First-principles data

1. κ-carbide Co3AlC: r²SCAN highest magnetic moment on any atom 0.99 μ_B, magnetisation μ0M 0.65 T, absolute spin polarisation at the Fermi level 5 %, energy gain of the FM state over the most stable alternative spin configuration 19 meV per magnetic atom
2. CaCoGe [P4/nmm]: r²SCAN highest magnetic moment on any atom 1.30 μ_B, magnetisation μ0M 0.00 T, absolute spin polarisation at the Fermi level 0.00 %, energy gain of the FM state over the most stable alternative spin configuration -52 meV per magnetic atom